First-principles data

Crystal  Space group  System  Theory  Remark  Result  experimental value
a Si vacancy with added 4 H near the interface of Si3N4 on Si(001)  -  3.8 Å into the Si from interface 1  HSE06  one site in one model; the defect moves or rebonds away from this site; includes a wider rearrangement of the stack; not checked against measurements  binding energy (positive if bound) relative to 4 separate atoms of interstitial H 8.5 Å into the Si (Fermi level at the CBM of Si) 7.58 eV  -
amorphous multicomponent oxide with In, Ga and Zn cations in a mole ratio of 3:2:1  -  Ga atom (bonded to 4 O at 1.84 to 1.87 Å), defect-free quenched configuration #5  r2SCAN with semicore states  such values missed their lab check; a learned potential made the glass  NQCC C_Q for Ga-71 -17.4 MHz  -
cubic niobium metal (Nb)  Im-3m, #229  (111) facet, slab thickness 16.2 Å, relaxed 1×1 surface cell, interlayer spacing at the cut 0.95 Å  r²SCAN  r2SCAN probably overstates the clean faces' magnetism  work function Φ 3.88 eV  work function = 4.36 eV (bcc, single crystal, (111) face)
GaN capped with SiO2 on its polar surfaces  -  O atom (bonded to 2 Si at 1.59 to 1.60 Å with an angle of 154°; 4.3 Å from the defect's centre; 1.4 Å into the amorphous SiO2 from the interface at the N face (000-1) of GaN) at an O vacancy (charge 0; 1.3 Å into the amorphous SiO2 from the interface at the N face (000-1) of GaN) in a stack  HSE06 ΔSCF  atoms' shifts narrowly missed their lab check; one small model of the interface  O 1s XPS peak shift toward higher binding energy from the average position inside the amorphous SiO2 before the defect is introduced -0.45 eV  -